Simulation summary

When Sn<sub>3</sub>SeTe<sub>2</sub> [I4/mmm] (at 3 GPa) is calculated with DFT-PBEsol, the volume is 28.0 Å³/atom.

When Hf2Sn3S4Se6 [P3m1] (+1.5% biaxial strain in the (0001) plane) is calculated with TASK, the calculated smallest direct gap is 1.869 eV.